Within vdW-DF2, B2H6 adsorbed on the clean Ta(110) surface (coverage 0.81 per nm², reacted: split into 2 × BH2 (on Ta) and 2 × H (on Ta), 4 B-H bonds opened) is found to have a shortest B(adsorbate)-Ta(surface) bond length of 2.32 Å.